Calculated properties

When the reaction O-Mg(EtCp)* + O3 → O-Mg(EtCpO3)* (oxidant's insertion; following O-H* + Mg(EtCp)2 → O-Mg(EtCp)* + EtCpH; the grafted Mg is bonded to one O and one OH of the surface) on α-cristobalite SiO$_{2}$(101) surface with a single-silanol density of 4.9 nm⁻² (surface supercell of 1.63 nm²) is calculated with r2SCAN+rVV10, the zero-point correction to the activation barrier (from the adsorbed state) is 0.01 eV, the zero-point correction to the transition-state energy (relative to the separated reactants) is 0.05 eV, the zero-point correction to the adsorption energy before reaction is 0.03 eV and the zero-point correction to the reaction energy (from the separated reactants to the product) is 0.12 eV.
We ran r2SCAN+rVV10 on the etch step (*N)2(*NH)SiF + FNO(g) → (*N)2SiF2 + *NH(NO) (FNO breaking the Si-N back bond (to *NH)) on (0001) face of beta-Si$_{3}$N$_{4}$ bearing 6.0 fluorine atoms and 6.0 NH groups per square nanometer (in-plane cell area of 1.50 nm²) and found that its zero-point correction to the activation barrier (from the adsorbed state) is 0.04 eV, its zero-point correction to the transition-state energy (relative to the separated reactants) is 0.06 eV, its zero-point correction to the adsorption energy before reaction is 0.02 eV and its zero-point correction to the reaction energy (from the separated reactants to the product) is 0.10 eV.
We ran r2SCAN+rVV10 on the reaction Si-H* + VOCl3 → Si-VOCl2* + HCl (ligand exchange on a hydrogen-ended surface) on Si(100)-2×1 with both atoms of every dimer capped by a single H (surface supercell of 1.18 nm²) and found that its zero-point correction to the activation barrier (from the adsorbed state) is -0.09 eV, its zero-point correction to the transition-state energy (relative to the separated reactants) is -0.08 eV, its zero-point correction to the adsorption energy before reaction is 0.01 eV and its zero-point correction to the reaction energy (from the separated reactants to the separated products) is -0.05 eV.
We ran r2SCAN+rVV10 on the etch step F2(g) → F (on a further Ge) + F (on a further Si), with the surface's Ge-Si parted (the first reaction of F2 near the Si-Ge back bond of (*Ge)SiF3; once the site has reacted with 2 F2) on F-terminated Si$_{0.5}$Ge$_{0.5}$(100)-(2×1) surface with one F per dimer atom (near the site: one Ge atom starts bonded to Si at 2.36, Ge at 2.43, Ge at 2.44, Ge at 2.45 Å, 1.22 nm² cell) (remark: one random arrangement of the alloy; the saddle may be that of another motion) and found that its zero-point correction to the activation barrier (from the adsorbed state) is -0.01 eV and its zero-point correction to the transition-state energy (relative to the separated reactants) is 0.01 eV.